According to DFT (r2SCAN), hexagonal Mn1 Mo1 N2 [No. 194] has a magnetization M of 0.00 μ_B/atom. According to r²SCAN+U, Ag2MgMnCl6 [R3] has a magnetization M of 0.00 μ_B/atom.